First-principles data

- Co₃MnHf₂ (R3̄m, no. 166): WC DOS within ~0.2 eV of EF 1.129 states/eV per atom, spin polarization P close to the Fermi level 8.04 %, maximum spin magnetic moment on a single atom 1.796 μB